Calculated properties

the reaction Mo((CH3)3CN)2(N(CH3)2)2* → Mo((CH3)3CN)(N(CH3)2)2* + (CH3)3CN* on Mo(110) precovered with 14.3 Zn per nm², 1.75 nm² cell by r2SCAN+rVV10//rev-vdW-DF2 (remark: the same calculation in rev-vdW-DF2 missed its lab check on clean surfaces' barriers; it binds differently on the clean surface) → E<sub>TS</sub>(covered) − E<sub>TS</sub>(clean), both relative to the gas phase 4.84 eV
SrF2(111), reaction Sr* + CO(g) → Sr(CO)* at a top Sr atom (originally bonded to 7 F), 1.29 nm² cell by HSE06-D3(BJ)//r2SCAN+rVV10 (remark: not checked against measurements) → reaction energy of ligand uptake -0.24 eV